Simulation summary

Within r2SCAN, a neutral Cs antisite on the Au site in AuCsTe (Pmma, #51) (24-site supercell) is found to have a computed largest spacing between adjacent energy levels near the Fermi level of 1.741 eV and a computed E_gap (HOMO-LUMO) of 1.741 eV.
A neutral Ga vacancy in Y2GaSnGe (P21/m) (30-atom cell, from the pure elements) was studied in LDA (remark: doubtful: it includes the strain energy of another functional's geometry), where its formation energy equals 1.33 eV.
The (11-20) surface of Mg2NiO3 (P-3m1) (8.9 Å film) was studied in r2SCAN, where its magnetic moment per atom equals 0.33 Bohr magnetons per atom.
Within mTASK, a neutral Ta antisite on the Nb site in NbTaO5 (C2, #5) (28-site supercell) is found to have a computed largest spacing between adjacent energy levels near the Fermi level of 3.967 eV and a computed E_gap (HOMO-LUMO) of 3.967 eV.
Fe5Pt4Mn (P4/m, #83) was studied in LDA, where its density of states within about 0.4 eV of the Fermi energy equals 1.034 states/eV per atom, its spin polarization ratio near the Fermi energy equals -26.29 % and its highest spin moment of any atom equals 3.217 μ_B.
Within r2SCAN, Sc8P4SeS3 (Fmm2, #42) is found to have a V/N of 18.6 Å³/atom.
the PdSbF6 (001) surface (Fm-3m, #225) (12.5 Å thick layer) was studied in HSE06, where its computed band-gap energy equals 0.00 eV.
Within LAK, the InGaAs2 (110) surface (Pmc21, #26) (10.7 Å thick layer) is found to have a computed band-gap energy of 1.27 eV. In the lab, Ga0.5In0.5As (alloy) shows a band gap of 0.8 eV (polycrystal, 100 K, direct, n = 5e16 to 2.5e18 cm-3, photoconductivity).
PtSnHfSe6 (Cm, #8) was studied in rVV10, where its direction-averaged hole mass m_h (harmonic mean) equals 0.353 m_0, its Hill shear modulus equals 17.79 GPa, its Young's modulus (Voigt–Reuss–Hill average) equals 45.78 GPa and its polycrystalline Poisson's ratio ν (Hill average) equals 0.286.
Within LDA, the CuAuTiHf (110) surface (P4mm, #99) (6.9 Å thick layer) is found to have a work function φ of 4.13 eV.
Within PET-OMat-S (machine-learned potential), a neutral Ag vacancy defect (next to 11 Ag and 1 Rh) in Ag8Rh (I4/mmm, #139) (27-atom supercell, Rh-rich conditions) is found to have a formation energy of 0.94 eV.
A neutral Mg vacancy defect (site 1 of 3) in MnCrMg6O8 (P4/mmm, #123) (supercell size: 32 atoms, reference: pure elements) was studied in LDA (remark: doubtful: it includes the strain energy of another functional's geometry), where its formation energy equals -1.45 eV.
Within HSE06, a (110) thin film of ZnPd2Ta (film thickness ~8 Å) is found to have a work function φ of 4.40 eV.
Within r2SCAN, a neutral Au vacancy defect (site 2 of 4) in In6Au7Sb2 (P-3m1, #164) (supercell size: 45 atoms, reference: pure elements) (remark: doubtful) is found to have a formation energy of 0.41 eV.
Within r2SCAN+SOC, the Pd12W (001) surface (Im-3, #204) (11.0 Å thick layer) is found to have a work function φ of 4.90 eV.
the hcp Co (0001) surface (P63/mmc, #194) (17.9 Å thick layer) was studied in r2SCAN, where its surface energy per unit area equals 2.24 J m-2. When Co (β (HCP), P63/mmc) is measured, the mean surface energy is 2.1 J/m².
A neutral Pd vacancy defect in Al5PdRh4 (P4/mmm, #123) (supercell size: 40 atoms, reference: pure elements) was studied in rev-vdW-DF2 (remark: doubtful: it includes the strain energy of another functional's geometry), where its formation energy equals 1.58 eV.
The (11-20) surface of In2PAs (P-6m2) (9.7 Å film) was studied in PBEsol+D3(BJ), where its work function φ equals 5.09 eV.
Within EV93, Ge-site P (site 1 of 9) in Ge9Si5 (Imm2, #44) (1/18 substitution) is found to have a computed largest spacing between adjacent energy levels near the Fermi level of 0.466 eV and a computed E_gap (HOMO-LUMO) of 0.000 eV.
A neutral As antisite on the Zn site in ZnCaAsH (R-3m, #166) (56-site supercell) was studied in r2SCAN+D3(BJ) (remark: doubtful), where its computed largest spacing between adjacent energy levels near the Fermi level equals 0.328 eV.
S-site Br in UPS (P4/nmm, #129) (doped with 12.5% bromine) was studied in vdW-DF-cx+SOC, where its density of states within about 0.4 eV of the Fermi energy equals 1.536 states/eV per atom, its total spin magnetic moment of the cell equals 10.66 μ_B, its highest spin moment of any atom equals 1.400 μ_B and its largest orbital moment magnitude on any atom equals 1.827 μ_B.
Al6Cu2Ru (P-3m1, #164) was studied in PET-MAD-S 1.6 (machine-learned potential), where its formation energy equals -0.27 eV per atom.
AgBO2 (I-42d, #122) was studied in revTPSS (remark: doubtful), where its direction-averaged hole mass m_h (harmonic mean) equals 2.311 m_0.
La4N2SSe2 (C2/m) was studied in HSE06, where its computed band-gap energy equals 1.65 eV.